With DFT-r2SCAN, we obtain for In4Ga2P3As3 (P-4m2) an enthalpy of formation of -0.39 eV per atom.

Calculations on In2AlAs2Sb (P-3m1) with optB88-vdW yield a V/N of 24.4 A^3/atom.

Calculations on ZrTiCo2 (Fm-3m) (-0.8% biaxial strain in the (111) plane) with DFT-PBEsol yield a magnetic moment per atom of 0.23 μ_B/atom.

Calculations on Pd5AuIn4 (P4/mmm) (under biaxial strain of +3% in the (100) plane, other dimensions fixed) with DFT-r2SCAN yield an average DOS within approximately ±0.2 eV of the Fermi level of 0.350 states/eV per atom, an E(ε) − E(0) of 25.00 meV/atom and a direction-averaged in-plane stress σ_ip (positive for tension) of 7.245 GPa.

Calculations on Cu2ZnSiTe4 (Ama2) with DFT-PBEsol yield a V/N of 25.9 A^3/atom.

Calculations on ScHfZr6 (P-6m2) with DFT-r2SCAN yield an enthalpy of formation of -0.02 eV per atom.

Calculations on Ni2InBi (P4mm) with DFT-r2SCAN yield an average DOS within approximately ±0.2 eV of the Fermi level of 0.434 states/eV per atom, a ⟨v_F⟩ of 5.265 10⁵ m/s, a stiffness matrix element C11 of 102.2 GPa, a stiffness matrix element C12 of 85.38 GPa, a stiffness matrix element C13 of 88.00 GPa and a stiffness matrix element C33 of 162.1 GPa.

With PET-OMAD-S (machine-learned potential), we obtain for InWN3 (Pmc21) (+2% biaxial strain in the (001) plane) a V/N of 12.7 A^3/atom.

With DFT-r2SCAN, we obtain for ordered Ta1.5Nb0.5O3 (P-1) (uniaxial strain ∥ [100]: +2.4%) a cell parameter a of 6.876 angstrom, a unit-cell parameter b of 6.707 angstrom, a unit cell dimension c of 6.720 angstrom, a calculated density of 8.768 g/cm^3, a mean NN distance of 2.025 angstrom and a shortest Nb–X distance (X in the first shell) of 2.103 angstrom.

With MS2, we obtain for Sc6C (P-31m) an average DOS within approximately ±0.2 eV of the Fermi level of 1.546 states/eV per atom.

With DFT-PBEsol, we obtain for NbRu2Al6 (Fmmm) an enthalpy of formation of -0.39 eV per atom.

With DFT-HSE06, we obtain for wurtzite-stannite Cu2CdSiS4 (under biaxial strain of +1.5% in the (010) plane, other dimensions fixed) a mean NN distance of 2.250 angstrom, a shortest S–X distance (X in the first shell) of 2.144 angstrom and a maximum distance from S to its first-shell neighbors of 2.597 angstrom.

Calculations on CsO2Cl (Cmcm) ((100) plane strained biaxially by +1.5%) with DFT-HSE06 yield a V/N of 24.6 A^3/atom.

Calculations on WAu3 (P6_3/mmc) with DFT-PBEsol yield a reflectivity R(λ = 589 nm) of 50.02 %, a n(589 nm) of 3.207, an imaginary refractive index (589 nm) of 2.823, a n(193 nm) of 1.364 and an imaginary refractive index (193 nm) of 2.376.

Calculations on tetragonal PbBi2Ta2O9 with DFT-r2SCAN yield a harmonic average of the effective mass of holes over crystal directions of 0.840 m0 and a median photon energy of the optical transitions of 6.580 eV.

With MACE-MPA-0 (machine-learned potential), we obtain for MnPt3Pd (Imm2) (remark: not the ground state) a V/N of 15.3 A^3/atom.

With vdW-DF-cx, we obtain for Co6Pd2Sn3Sb (Pmm2) an average DOS within approximately ±0.4 eV of the Fermi level of 1.281 states/eV per atom, a spin polarization near the Fermi level of -49.56 % and a maximum site-projected spin moment of 0.880 μ_B.

Calculations on AuSnBi (P-43m) with DFT-PBEsol yield an enthalpy of formation of -0.09 eV per atom.

With DFT-PBEsol, we obtain for ScPt2Zn (P4/mmm) a V/N of 15.6 A^3/atom.

With DFT-HSE06, we obtain for rock-salt cadmium oxide (under biaxial strain of +2% in the (001) plane, other dimensions fixed) an E(ε) − E(0) of 9.643 meV/atom and a direction-averaged in-plane stress σ_ip (positive for tension) of 5.584 GPa.

Calculations on Pd5Zn3 (Cmmm) with DFT-PBEsol yield a V/N of 14.0 A^3/atom.

Calculations on Cu3In2 (P-3m1) with BEEF-vdW (remark: doubtful: it includes the strain energy of another functional's geometry) yield an enthalpy of formation of 0.07 eV per atom.

Experimentally, NaCrS2 (R-3m) has an ordered moment of 2.48 μB (for Cr, powder neutron diffraction). With revTPSS, we obtain for NaCrS2 (sodium chromium disulfide) (P-3m1) a maximum site-projected spin moment of 2.954 μ_B.

Calculations on CClN (I4mm) with RPA@r²SCAN yield an enthalpy of formation of 0.38 eV per atom.

Calculations on GaAl2Se3 (C2/m) with rev-vdW-DF2 yield a harmonic average of the effective mass of holes over crystal directions of 0.629 m0.

With DFT (LDA), we obtain for Mo2CrPdN (P4/mmm) an average DOS within approximately ±0.2 eV of the Fermi level of 0.969 states/eV per atom and a maximum site-projected spin moment of 0.000 μ_B.

With MS1, we obtain for C6H12N3OP (R3m) (external pressure of 4 GPa) a harmonic average of the effective mass of holes over crystal directions of 1.907 m0.

Calculations on Ca4Ni4Cd (C2/m) with DFT (LDA) (remark: doubtful: it includes the strain energy of another functional's geometry) yield an enthalpy of formation of -0.13 eV per atom.

Calculations on ZnPbHg6S8 (Pm) with DFT-PBEsol yield a V/N of 25.5 A^3/atom.

Calculations on Au2CuPbS4 (I-42m) with rMS-RPBEl yield an average DOS within approximately ±0.2 eV of the Fermi level of 0.603 states/eV per atom.

Calculations on V6NiP (P-3) with DFT-HSE06 (remark: doubtful: it includes the strain energy of another functional's geometry) yield an enthalpy of formation of -0.44 eV per atom.

Calculations on TiMoCo6 (P-6m2) with AM05 yield a calculated energy gap of 0.00 eV.